Simulation summary

crystal	space group	case	method	result
CdHgSTe	P3m1, trigonal	-1.5% biaxial strain in the (0001) plane, other dimensions held	vdW-DF-C09	strain energy per atom 4.598 meV per atom; average in-plane stress (tensile positive) -1.784 GPa
SnMgO2	-	freestanding sheet, +3% uniaxial strain along a shortest lattice vector	PBE+D3	strain energy per atom 3.099 meV per atom; uniaxial membrane stress (negative in compression) 0.859 N/m